Calculations on Mn2O7PV (Cm) with DFT (PBEsol) yield a mean distance from V to its 4 nearest neighbours of 1.763 Å and a mean distance from P to its 4 nearest neighbours of 1.549 Å.
Calculations on thortveitite-type Mn2O7V2 with DFT (PBE) yield a mean distance from V to its 4 nearest neighbours of 1.757 Å.